Calculated properties

Formula & Space group & System & Method & Result \\
\hline
BaCu$_4$P$_2$ & R-3m & under biaxial strain of -3% in the (0001) plane & PET-OMat-S (machine-learned potential) & strain energy 18.77 meV atom⁻¹; average of the two in-plane principal stresses (tension taken as positive) -6.441 GPa \\
Sc$_2$Te$_3$ (scandium(III) telluride) & Fddd & strained +2.4% in shear between [100] and [001] & GAM & strain energy 1.059 meV atom⁻¹; shearing stress 0.443 GPa \\
BeCd$_3$S$_4$ & I-42m & uniaxial [110] strain of +2%, laterally clamped & PET-OMAD-S (machine-learned potential) & strain energy 2.826 meV atom⁻¹; stress along the uniaxial loading direction (positive for tension) 2.079 GPa \\
hcp magnesium & P6$_3$/mmc & under biaxial strain of +2% in the (0001) plane & EAM (force field) & strain energy 5.053 meV atom⁻¹; average of the two in-plane principal stresses (tension taken as positive) 1.740 GPa \\